Task: estimate the CCSD(T)//ωB97X-D3(BJ) result for the protonolysis reaction WCl6 + CH3C(O)OH → W(CH3C(O)O)Cl5 + HCl in the gas phase (remark: the same calculation in ωB97M-V missed its lab check on transition metals' reaction enthalpies).
Answer: reaction enthalpy ΔHr (298 K) -6.9 kJ/mol

Q: What does r2SCAN-D4//ωB97X-D3(BJ) give for the vapor-phase ligand metathesis of CuCl with Ga(CH3)3 giving Cu(CH3) and Ga(CH3)2Cl (remark: not checked against measurements)?
A: The reaction enthalpy ΔHr (298 K) is -25.0 kJ/mol.